Simulation summary

ordered Na2Se0.75S0.25 (Pm-3m) by optB88-vdW (remark: doubtful: it includes the strain energy of another functional's geometry) → mixing energy relative to Na2S and Na2Se in the Fm-3m structure -0.125 meV per atom